Computed values

Within optB86b-vdW, a neutral missing Nb atom (site 3 of 5) in Nb12Al3Sn (space group Pmmm) (32-atom cell, from the pure elements) (remark: doubtful: it includes the strain energy of another functional's geometry) is found to have an E_form of 2.31 eV.
Within DFT-HSE06, a neutral missing Ca atom (site 2 of 2) in SrCa2LaIr (space group P4/mmm) (30-atom cell, from the pure elements) (remark: doubtful: it includes the strain energy of another functional's geometry) is found to have an E_form of 1.34 eV.
Within DFT-r2SCAN, a neutral La-on-In antisite (11-fold site) in LaRuIn5 (space group P4/mmm) (28-atom cell, from the pure elements) is found to have an E_form of -0.01 eV.
Within PET-OMat-S (machine-learned potential), a neutral Ga-on-Hf antisite in Hf2Mn3Ga (space group R-3m) (24-atom cell, from the pure elements) is found to have an E_form of 0.81 eV.
Neutral vanadium on the Si site (6-fold site) in TaVSi (space group P-62m) (27-atom cell, from the pure elements) was studied in mBEEF (remark: doubtful: it includes the strain energy of another functional's geometry), where its E_form equals 2.43 eV.
A neutral Bi-on-Te antisite (site 2 of 2) in Ag5BiTe6 (space group C2/m) (36-atom cell, from the pure elements) was studied in DFT (LDA) (remark: doubtful: it includes the strain energy of another functional's geometry), where its E_form equals 0.36 eV.
Within r2SCAN+D3(BJ), neutral vanadium on the Zr site (4-fold site) in Zr2VS4Te2 (space group Cm) (27-atom cell, from the pure elements) is found to have an E_form of 2.27 eV.
Within DFT-PBEsol, a neutral missing Al atom (site 2 of 4) in In2Al4N5As (space group P3m1) (48-atom cell, from the pure elements) (remark: doubtful) is found to have an E_form of 0.39 eV.
Within DFT (LDA), a neutral missing Zr atom (next to 4 C and 2 N) in ZrNbCN (space group Pmm2) (32-atom cell, from the pure elements) (remark: doubtful: it includes the strain energy of another functional's geometry) is found to have an E_form of 6.07 eV.
Within DFT-PBEsol, neutral As on the Pd site (site 1 of 3) in Ba2Pd4ZnAs3 (space group P-4m2) (30-atom cell, from the pure elements) is found to have an E_form of 1.13 eV.
A neutral missing Ti atom in Ta2WTiC4 (space group Cmmm) (32-atom cell, from the pure elements) was studied in DFT-r2SCAN, where its E_form equals 4.71 eV.
Within rVV10, a neutral Te vacancy (3-fold site) in Cr4AlTe8 (space group F-43m) (26-atom cell, from the pure elements) (remark: doubtful: it includes the strain energy of another functional's geometry) is found to have an E_form of 1.73 eV.
Within MACE-MPA-0 (machine-learned potential), a neutral O interstitial in MgZrGe2O7 (space group C2) (33-atom cell, from the pure elements) is found to have an E_form of 1.61 eV.
Within MACE-MPA-0 (machine-learned potential), a neutral missing Au atom in NbAuAl (space group P63/mmc) (36-atom cell, from the pure elements) is found to have an E_form of 2.02 eV.
A neutral missing Cl atom (site 2 of 3) in WCl4 (space group C2/m) (40-atom cell, Cl-rich) was studied in DFT-HSE06 (remark: doubtful: it includes the strain energy of another functional's geometry), where its E_form equals 2.76 eV.
Within r2SCAN+SOC, the neutral Li interstitial in Ba2HfSe4 (space group P21/m) (28-atom cell, from the pure elements) (remark: doubtful: it includes the strain energy of another functional's geometry) is found to have an E_form of -0.23 eV.
Within DFT-HSE06, the neutral O interstitial in Sc2ZrGa9 (space group P4/mmm) (24-atom cell, from the pure elements) (remark: doubtful: it includes the strain energy of another functional's geometry) is found to have an E_form of -1.60 eV.
Within DFT-PBEsol, a neutral Te vacancy in a sheet of Zr2Se3Te (36-atom cell, from the pure elements) is found to have an E_form of 1.74 eV.
Within DFT-PBEsol, a neutral missing Mg atom (site 1 of 2) in MgHg2Te3 (space group P3m1) (48-atom cell, from the pure elements) is found to have an E_form of 3.14 eV.
Within DFT-r2SCAN, neutral Pd on the Rh site in RhPd3 (space group Pm-3m) (32-atom cell, Pd-rich) is found to have an E_form of -0.01 eV.
A neutral missing In atom in InSb2O4Br (space group P4/mmm) (32-atom cell, from the pure elements) was studied in DFT-HSE06 (remark: doubtful: it includes the strain energy of another functional's geometry), where its E_form equals 6.65 eV.
A neutral missing N atom (next to 1 Mo and 5 Ta) in Ta2MoAlN2 (space group P21/m) (24-atom cell, from the pure elements) was studied in DFT (LDA) (remark: doubtful: it includes the strain energy of another functional's geometry), where its E_form equals 3.68 eV.
A neutral missing Bi atom (site 1 of 2) in TiBi2FeO6 (space group R3) (30-atom cell, from the pure elements) was studied in DFT-r2SCAN, where its E_form equals -0.14 eV.
Within vdW-DF-cx, a neutral O vacancy (4-fold site) in Na2Li2HfO4 (space group C2/m) (27-atom cell, from the pure elements) (remark: doubtful: it includes the strain energy of another functional's geometry) is found to have an E_form of 6.59 eV.